{"compound": "Al2Ge2K3Mn5O18", "space_group": "P1, no. 1", "method": "HSE06", "calculated band-gap energy [eV]": 2.54}
{"compound": "Cu2O6W", "space_group": "P1, no. 1", "method": "r2SCAN", "formation energy per atom [eV atom⁻¹]": -1.26}
{"compound": "Fe2Al3", "space_group": "I4/mmm", "method": "r2SCAN", "crystallographic density D_x [g/cm3]": 5.15, "cohesive energy [eV atom⁻¹]": 4.22, "electronic density of states at the Fermi level N(E_F) [per eV per atom]": 0.543}
{"compound": "B8 barium oxide", "experiment": "BaO (rock salt, Fm-3m): shear modulus = 36.79 GPa (296 K, adiabatic, Hill average of single-crystal constants, ultrasonic pulse)", "method": "r2SCAN", "shear modulus [GPa]": 30, "Young modulus [GPa]": 79}
{"compound": "AlFeGe2Sr", "space_group": "P3m1, no. 156", "method": "r2SCAN", "formation energy per atom [eV atom⁻¹]": -0.28}
{"compound": "Al2AsMgSbSe4", "space_group": "R-3m, no. 166", "method": "vdW-DF3-opt2", "formation energy per atom [eV atom⁻¹]": -0.74}
{"compound": "CaGa2Ni4", "space_group": "P42/mnm, no. 136", "system": "(201) face, non-spin-polarized", "method": "r2SCAN", "surface energy per unit area [J/m2]": 1.53}
{"compound": "As4HfNi4", "space_group": "Pm, no. 6", "method": "r2SCAN+rVV10", "crystallographic density D_x [g/cm3]": 9.08, "energy above the lowest-energy combination of other phases [meV atom⁻¹]": 106, "cohesive energy [eV atom⁻¹]": 4.71, "electronic density of states at the Fermi level N(E_F) [per eV per atom]": 0.54}
{"compound": "BeN4V3", "space_group": "P63mc, no. 186", "method": "r2SCAN", "remark": "the magnetic order is undecided", "total magnetic moment per atom [μ_B/atom]": 0.13}
{"compound": "BaNiS2", "space_group": "Cmcm, no. 63", "method": "r2SCAN+rVV10", "total magnetic moment per atom [μ_B/atom]": 0.00}
{"compound": "Cr3Ga", "space_group": "Pm-3n", "method": "PBEsol", "shear modulus [GPa]": 131, "Young modulus [GPa]": 332}
{"compound": "Al2AsAu5Sr", "space_group": "Pmmn, no. 59", "method": "r2SCAN", "crystallographic density D_x [g/cm3]": 11.31, "energy above the lowest-energy combination of other phases [meV atom⁻¹]": 52, "cohesive energy [eV atom⁻¹]": 3.74, "electronic density of states at the Fermi level N(E_F) [per eV per atom]": 0.20}
{"compound": "Au2O3SSe3", "space_group": "P1, no. 1", "method": "r2SCAN+rVV10", "crystallographic density D_x [g/cm3]": 6.60, "energy above the lowest-energy combination of other phases [meV atom⁻¹]": -8, "cohesive energy [eV atom⁻¹]": 3.60}
{"compound": "I6InNiTl", "space_group": "P-1, no. 2", "method": "r2SCAN+U", "formation energy per atom [eV atom⁻¹]": -0.56}
{"compound": "B34O9S28", "space_group": "R3, no. 146", "method": "r2SCAN+rVV10", "formation energy per atom [eV atom⁻¹]": -0.90}
{"compound": "Bi2NbSb", "space_group": "C2/m, no. 12", "method": "r2SCAN+rVV10", "crystallographic density D_x [g/cm3]": 9.78, "energy above the lowest-energy combination of other phases [meV atom⁻¹]": 141, "cohesive energy [eV atom⁻¹]": 3.71, "electronic density of states at the Fermi level N(E_F) [per eV per atom]": 0.49}
{"compound": "Fe4Nb4P4Ta", "space_group": "I4/m, no. 87", "system": "(310) face", "method": "r2SCAN", "electron work function [eV]": 4.18}
{"compound": "Nb2Te3", "space_group": "C2/m", "method": "r2SCAN+rVV10", "crystallographic density D_x [g/cm3]": 7.62, "energy above the lowest-energy combination of other phases [meV atom⁻¹]": 19, "cohesive energy [eV atom⁻¹]": 4.75, "electronic density of states at the Fermi level N(E_F) [per eV per atom]": 0.41}
{"compound": "Mn2PtAl", "space_group": "Cmcm", "method": "r2SCAN", "total magnetic moment per atom [μ_B/atom]": 0.00}
{"compound": "O5RuW", "space_group": "P-1, no. 2", "method": "r2SCAN+rVV10", "crystallographic density D_x [g/cm3]": 7.68, "energy above the lowest-energy combination of other phases [meV atom⁻¹]": 32, "cohesive energy [eV atom⁻¹]": 6.02, "electronic density of states at the Fermi level N(E_F) [per eV per atom]": 0.15}
{"compound": "B2Ba2F14Si", "space_group": "P1, no. 1", "system": "gap: HSE06, wavelength: 258, thickness: 500", "method": "r2SCAN with independent particles and HSE06's gap, at 258 nm", "n at 258 nm (for ħω < direct E_g)": 1.46, "optical birefringence at λ = 258 nm (provided ħω is below the direct bandgap)": 0.012}
{"compound": "AlFeGe2La", "space_group": "P3m1, no. 156", "method": "r2SCAN", "mean atomic volume [Å³/atom]": 21.7}
{"compound": "Mg3GaN3", "space_group": "P2/m", "system": "(001) surface", "method": "r2SCAN", "surface energy per unit area [J/m2]": 0.84}
{"compound": "Ti5Fe2GaC5", "space_group": "P4/mmm", "method": "PBEsol", "mean atomic volume [Å³/atom]": 10.5}